First-principles data

formula	case	functional	remark	initial-state Zr 3d binding-energy shift (relative to the mean line 3 to 5.5 Å from the metal in the orthorhombic Hf0.5Zr0.5O2) [eV]
orthorhombic Hf0.5Zr0.5O2 between TiN(111) electrodes	model's only Zr atom bonded to five O and one Ti in the orthorhombic Hf0.5Zr0.5O2 in a stack	PBEsol on r2SCAN geometries	atoms' shifts narrowly missed their lab check; one small model of the interface; the stack's own moments are left out; the shift's zero is unsure by a few tenths of an eV	-1.07